Calculated properties

an O vacancy holding one H in amorphous In-Ga-Zn oxide (In:Ga:Zn = 1:2:1), charge +1, with H bonded to Ga at 1.64 Å, In at 2.35 Å, and 2.76 Å from the nearest O by r2SCAN (remark: a learned potential made the glass; this method's wavenumbers just missed their lab check) => maximum harmonic vibrational wavenumber of H 1527 cm⁻¹, Bader atomic charge of H -0.47 e
interstitial H in amorphous InGaZnO₄ (cooling rate of 270 × 10¹² K/s), charge -1, with H bonded to In at 1.73 Å, and 2.83 Å from the nearest O by r2SCAN (remark: a learned potential made the glass; this method's wavenumbers just missed their lab check) => maximum harmonic vibrational wavenumber of H 1775 cm⁻¹, Bader atomic charge of H -0.33 e